Calculated properties

r2SCAN gives B1 Ga2 N4 Y1 (space group Pm) a conduction-band effective mass of 0.22 m_e. PW91 gives C2 Si1 Sn1 (space group P3m1) a conduction-band effective mass of 0.32 m_e. GFN1-xTB (tight binding) gives SnSi7C8 (space group P3m1) (+4.5% shear strain between [11-20] and [0001]) a conduction-band effective mass of 0.93 m_e. vdW-DF2 predicts that Lu1 O7 Si2 Y1 (space group C2) has a conduction-band effective mass of 0.51 m_e. PBE gives Ga1 O3 Sc1 (space group R3c) (-2% [0001] uniaxial strain) a conduction-band effective mass of 0.51 m_e. PBEsol gives Al1 O3 Sc1 (space group C2/m) ((001) biaxial strain, ε = +4.5%) a conduction-band effective mass of 0.48 m_e. PBE predicts that ScYAl2O6 (space group P-3m1) has a conduction-band effective mass of 0.42 m_e. r2SCAN predicts that Te-I (under biaxial strain of +2% in the (0001) plane, other dimensions fixed) has a conduction-band effective mass of 0.13 m_e. Experimentally, unstrained Te (P3121) has an electron mass of 0.08 m_e. PBE+D3 gives Li5 O5 Sb1 (space group C2/m) a conduction-band effective mass of 0.55 m_e. rev-vdW-DF2 predicts that Bi2 Ge2 S1 Te4 (space group R3m) has a conduction-band effective mass of 0.20 m_e. LDA gives In1 O3 Sc1 (space group R3c) (remark: doubtful) a conduction-band effective mass of 0.40 m_e. r2SCAN+rVV10 predicts that Al1 N4 Sc2 Y1 (space group Cm) (under biaxial strain of +1.5% in the (100) plane, other dimensions fixed) has a conduction-band effective mass of 0.32 m_e. r2SCAN gives Ge1 H2 O4 Sr1 (space group I-42d) a conduction-band effective mass of 0.43 m_e. RPBE predicts that Ba1 O1 Pb1 S1 (space group R3m) (+1% [0001] uniaxial strain) has a conduction-band effective mass of 0.30 m_e. PBE predicts that Pb2HfSnO6 (space group P4/mmm) (on the lattice of Pb2TiSnO6) has a conduction-band effective mass of 0.26 m_e. PBE predicts that O4 Pb1 Sn2 Zn1 (space group I4mm) has a conduction-band effective mass of 0.49 m_e. PBEsol gives MgZn2O3 (space group C2/m) (+1.5% biaxial strain in the (001) plane) a conduction-band effective mass of 0.22 m_e. LDA predicts that α-Bi2SeO5 (space group Aem2) ((100) biaxial strain, ε = -4.5%) has a conduction-band effective mass of 0.66 m_e. r2SCAN gives Al1 As1 Ga3 P3 (space group Cm) ((001) biaxial strain, ε = +2%) (remark: doubtful) a conduction-band effective mass of 0.24 m_e. PBEsol gives Mg3Zn5O8 (space group Cm) (-1.5% biaxial strain in the (100) plane) a conduction-band effective mass of 0.23 m_e. PBEsol gives In2 Mg1 O6 Zn2 (space group R3m) (under biaxial strain of +2.4% in the (0001) plane, other dimensions fixed) a conduction-band effective mass of 0.17 m_e. AM05 gives Ag1 Se1 Tl1 (space group Pnma) (remark: doubtful) a conduction-band effective mass of 0.20 m_e. PW91 predicts that Pb4 Se3 Sn1 Te2 (space group Cm) (remark: doubtful) has a conduction-band effective mass of 0.12 m_e. r2SCAN predicts that Sc4GaN5 (space group Immm) (on the lattice of Sc4InN5) has a conduction-band effective mass of 0.35 m_e. PBE gives Cu2 Mg1 Mn3 O8 (space group R-3m) (remark: doubtful: the gap is so narrow that the bands may be inverted) a conduction-band effective mass of 0.82 m_e. PBEsol+D3(BJ) gives Ge3 N8 Si3 (space group C2) (+0.5% [100] uniaxial strain) a conduction-band effective mass of 0.38 m_e. PBEsol gives Cd6 S7 Zn1 (space group Cm) (+2.25% shear, axes [100] and [010]) a conduction-band effective mass of 0.12 m_e. r2SCAN predicts that cubic Cs3AlF6 (space group Fm-3m) (ε = +2% along [111], all other strain components zero) has a conduction-band effective mass of 0.44 m_e. PBEsol gives Ba1 O6 Pb1 Zr2 (space group P4/mmm) (-0.8% [001] uniaxial strain) (remark: doubtful) a conduction-band effective mass of 0.45 m_e. PBEsol predicts that Al2 Ga3 N6 Y1 (space group P3m1) has a conduction-band effective mass of 0.24 m_e. SCAN gives Mo2 S4 Se2 W1 (space group P3m1) (+2.25% [1-100] uniaxial strain) a conduction-band effective mass of 0.60 m_e. GLLB-SC predicts that SnSi4Ge5 (space group I-4) (-1% uniaxial strain along [100]) has a conduction-band effective mass of 0.27 m_e.